crystal, symmetry, method, result
trigonal Cm2O2Se, #164, r2SCAN shifted to the HSE06 gap, refractive index at long wavelengths 2.39; electronic permittivity 5.71; refractive index at 589 nm 2.49; birefringence at long wavelengths 0.048; birefringence at 589 nm 0.055; Abbe number 18
orthorhombic K2CdCl3F, #71, r2SCAN+rVV10 shifted to the HSE06 gap, refractive index at 589 nm (along a) 1.60; refractive index at 589 nm (along b) 1.66; refractive index at 589 nm (along c) 1.66
LaCoSb2, P4/nmm, r2SCAN, field gradient Vzz (La) -2.57 ×10²¹ V/m²; field gradient's asymmetry (La) 0.20; quadrupole coupling size (La) 12.8 MHz; highest NQR line (La) 2.73 MHz; field gradient Vzz (Co) -2.24 ×10²¹ V/m²; field gradient's asymmetry (Co) 0.87
Sc2Zr3, R-3m, r2SCAN, net moment 0.00 μB/atom